{"formula": "interstitial H at the Σ3 (112)[1-10] symmetric tilt grain boundary in diamond-cubic Si", "case": "charge state +1, one solute atom per 1.45 nm²", "xc": "DD-PBE0", "remark": "not checked against measurements; no finite-size charge correction", "segregation energy from an interstitial site in bulk Si (negative if bound) (most stable site) [eV]": -0.40}